At the RPBE level, silicon carbide in #216 (under uniaxial tension along [221], all other stress components relaxed) shows a true tensile stress (at 1% tensile strain) of 4.67 GPa, a true tensile stress (at 2.5% tensile strain) of 11.3 GPa, a true tensile stress (at 5% tensile strain) of 21.1 GPa, a true tensile stress (at 7.5% tensile strain) of 29.4 GPa, a true tensile stress (at 10% tensile strain) of 36.0 GPa and a true tensile stress (at 12.5% tensile strain) of 41.0 GPa.

According to r2SCAN ΔSCF, a Zn atom (neighbours O at 1.90, 1.96 and 2.05 Å; H at 1.68 Å; nearest metal Zn at 2.79 Å; 1.68 Å from the defect) at an O vacancy holding two H (charge +2; as one H on metal and a hydroxyl; the missing O was bonded to 4 Zn; nearest metals Zn at 1.8 Å, Zn at 1.9 Å, Zn at 2.1 Å, Zn at 2.4 Å and Zn at 3.4 Å) in amorphous oxide of Ga and Zn in the atomic ratio 1:2 (remark: not checked against measurements; a learned potential made the glass; without the cell's charged background, about 0.2 eV higher per unit of positive charge) has a core-level Zn 2p binding-energy shift (relative to its element's mean in the defect-free film) of 0.45 eV.

At the DFT (r2SCAN) level, N on O's site next to a vacancy of O in β-Ga2O3 in C2/m (on the O site with 4 Ga neighbours at a mean 2.01 Å and the O site with 3 Ga neighbours at a mean 1.87 Å, net spin 0 μB at charge +3 and 1 μB at charge +2) (remark: the pair isn't bound at some charges; one charge would lose its carrier to a band; such values missed their lab check) shows an effective phonon energy (charge +3, along the +3/+2 configuration coordinate) of 65 meV and an effective phonon energy (charge +2, along the +3/+2 configuration coordinate) of 34 meV.

At the HSE06//r2SCAN+rVV10 level, the removal of one surface atom as PI3(g) on InP(110) surface carrying 10.9 adsorbed iodine atoms per nm², with no adsorbates beforehand (1.47 nm² slab cell) (remark: not checked against measurements; a rebuilt layer, which a real surface needn't reach; an upper bound) shows a removal energy (at the easiest site found, with any ligands taken from the surface) of 0.66 eV.

According to PBE0-D3(BJ)/SMD//B3LYP-D4, the formation of H2SO4 and SiH2(OH)(SiH3) from S(O)2(OH)(OOH) and Si2H6 in aqueous solution (1 mol dm⁻³ in pure water, undissociated forms, no explicit solvent) (remark: checked against only a few measurements) has a Gibbs energy of reaction at 25 °C of -421.3 kJ/mol.

According to HSE06 on r2SCAN geometries, an O atom (bonded to 4 Zn; 3.41 Å from the defect) (the lower in coupling of 2 such) at interstitial H (charge +1; as a hydroxyl; nearest metals Zn at 2.2 Å, Zn at 2.4 Å, Zn at 2.6 Å, Zn at 2.7 Å and In at 2.8 Å) in amorphous oxide of In and Zn in the atomic ratio 1:5 (remark: such values missed their lab check; a learned potential made the glass) has a quadrupole coupling C_Q of ¹⁷O of -0.99 MHz.

At the DFT (r2SCAN) level, an O atom (bonded to 4 In; 2.61 Å from the defect) at interstitial H (charge +1; as a hydroxyl; nearest metals Zn at 2.2 Å, Zn at 2.5 Å, In at 2.6 Å, In at 2.6 Å and In at 2.8 Å) in amorphous oxide of In and Zn in the atomic ratio 1:2 (remark: such values missed their lab check; a learned potential made the glass) shows a quadrupole coupling C_Q of ¹⁷O of 1.41 MHz and a field-gradient asymmetry η of 0.29.

At the ωB97X-D3(BJ) level, gaseous NbH3(HCOO)Cp shows a dipole moment of 2.77 D.

According to LAK on r2SCAN geometries, an In atom (bonded to 6 O; 3.03 Å from the defect) at an O vacancy with one H 3.4 Å away (charge -1; as H on metal; the missing O was bonded to 3 In and 1 Zn; the metals nearest to the vacant site are Zn at 1.6 Å, In at 1.9 Å, In at 1.9 Å, In at 2.8 Å and In at 3.4 Å) in amorphous oxide of In and Zn in the atomic ratio 1:1 (remark: such values missed their lab check, which had only other elements; a learned potential made the glass; it may ionize in a larger cell; metals trap two of the electrons, and in HSE06 such forms are almost never as stable as charge +1) has a quadrupole coupling C_Q of ¹¹⁵In of 223 MHz.

According to transition-state theory with Eckart tunneling on ωB97M-V//ωB97X-D3(BJ), the gas-phase metathesis of Mo(CH2CHCH2)4 with SiH3N(CH3)2 yielding Mo(CH2CHCH2)3(N(CH3)2) and SiH3CH2CHCH2 (remark: not checked against measurements; part of the path wasn't followed, so the barrier may be higher) has a log10 of the rate constant in cm³ molecule⁻¹ s⁻¹ (100 °C, high-pressure limit) of -44.3, a log10 of the rate constant in cm³ molecule⁻¹ s⁻¹ (200 °C, high-pressure limit) of -38.3, a log10 of the rate constant in cm³ molecule⁻¹ s⁻¹ (300 °C, high-pressure limit) of -34.4 and a log10 of the rate constant in cm³ molecule⁻¹ s⁻¹ (400 °C, high-pressure limit) of -31.6.

According to r2SCAN+rVV10, a rearranged m-ZrO2(001) slab with HBr adsorbed on the bare surface at an areal density of 8.4 nm⁻² (1.07 nm² slab cell) (remark: a rebuilt layer, which a real surface needn't reach) has a mean Bader charge before the modification (lifted surface Zr bonded to 4 Br of the added atoms) of 2.61 e and a mean Bader charge after the modification (lifted surface Zr bonded to 4 Br of the added atoms) of 2.38 e.

At the hybrid DFT (HSE06) level, S on P's site next to a vacancy of Ga in zinc-blende GaP in F-43m (charge 0, spin 1, about C3v symmetry, nucleus: Ga with 4 P at 2.36 Å, 4.59 Å from the atom with the most spin, mean of 6 alike) shows a net spin on the atom (in its Voronoi cell) of -0.001 electrons, a net s spin on the atom (in its PAW sphere) of -0.001 electrons, a net p spin on the atom (in its PAW sphere) of -0.002 electrons and a net d spin on the atom (in its PAW sphere) of 0.001 electrons.

At the DFT (r2SCAN) level, mode I cleavage on (110) in boron arsenide in #216 (remark: this method missed its lab check; leaves out plastic flow and lattice trapping) shows a Griffith mode-I fracture toughness (lowest over the crack front's directions) of 0.97 MPa m^0.5 and a Griffith mode-I fracture toughness (highest over the crack front's directions) of 1.02 MPa m^0.5.

At the r2SCAN on r2SCAN+rVV10 geometries level, an F atom (in F3Si; bonded to Si; one of 2 alike) of reacted SiF4 (split into F3Si (on Hf and O) and F (on Hf)) on (001) facet of monoclinic-phase HfO2, fluorinated to 7.6 bridging F per nm² (0.95 nm⁻² coverage) (remark: one of several forms of this termination; the surface is metastable, as it has a lower form; other products may be lower) shows a Bader charge of F (ground state) of -0.81 e, a Bader charge of F (with the core hole, counting its charge) of 0.02 e and an adsorbate's gain of Bader electrons with the core hole (which overstates the charge transfer) of 0.13.

According to r2SCAN+rVV10, the reaction Al* + 3 HCl(g) + PEt3(g) → Al vacancy holding 3 H + AlCl3(PEt3)(g) at a top Al atom (originally bonded to 3 O) on adsorbate-free α-Al2O3(0001) (1.37 nm² slab cell) (remark: not checked against measurements) has an overall reaction energy per atom removed of -3.17 eV.

At the r2SCAN on HSE06 geometries level, Zn_Sn–Nb_Sn in tetragonal rutile tin dioxide (charge +1, spin 1, about C1 symmetry, nucleus: Zn with 4 O at 1.93 to 2.22 Å, part of the defect, 2.32 Å from the atom with the most spin) shows a quadrupole coupling eQVzz/h of ⁶⁷Zn of 21.4 MHz and a net spin on the atom (in its Voronoi cell) of 0.006 electrons.